Zr2IrPtGeAs in P21/m / r²SCAN+D4 / formation energy: -1.04 eV atom⁻¹
GeRu2O7 in P21/m / r²SCAN+rVV10 / net magnetization: 0.00 μ_B/atom
Zn3Be2SiP2Se4 in Cm / r²SCAN / bulk elastic modulus: 74 GPa
BaSr7Ti4Tc4O24 in P4/mmm / r²SCAN / largest local moment: 1.43 Bohr magnetons / volume magnetization μ_0M: 0.00 T / ferromagnetic stabilization energy relative to the lowest competing magnetic order: -408 meV per magnetic atom